Simulation summary

substitutional fluorine impurity (F_O) in low-density (5.53 g cm⁻³) amorphous InGaZnO₄, charge -1, as a fluoride ion, with two electrons trapped near it, with F bonded to In at 2.27 Å, In at 2.28 Å, In at 2.51 Å by r²SCAN (remark: a learned potential made the glass; the ion has left its site, so it's more like an interstitial near a neutral vacancy) -> harmonic frequency of the defect's highest localized mode with the host clamped 287 1/cm, net Bader charge of that fluorine atom -0.82 e